DFT results

| Compound | Case | Method | Remark | Bader charge of Mo (ground state) [e] | Bader charge of Mo (with the core hole, counting its charge) [e] | Range of the initial-state Mo 3d5/2 shifts over the like atoms (highest less lowest) [eV] |
|---|---|---|---|---|---|---|
| p(2×1)-O/Mo(110) (0.5 ML, threefold hollow) | surface Mo atom (bonded to O and 10 Mo, and to O of the adsorbate; 1.2 Å below the adsorbate-free surface's top heavy atom; one of 2 alike) beside reacted MeSO3H (split into CH3O3S (on Mo) and H (on O)), coverage 0.89 per nm² | r2SCAN on r2SCAN+rVV10 geometries | other products may be lower | 0.49 | 0.05 | 0.10 |